According to r2SCAN+U+rVV10, Cs3V2Br9 (P63/mmc) has a ρ of 4.44 g/cm³ and an E_hull (compound itself excluded from the hull) of -45 meV per atom.

According to r2SCAN, Sc2VMo2C5 (No. 194) has a ρ of 6.09 g/cm³, a cohesive energy per atom of 6.64 eV/atom and an electronic density of states at the Fermi level N(E_F) of 0.33 per eV per atom.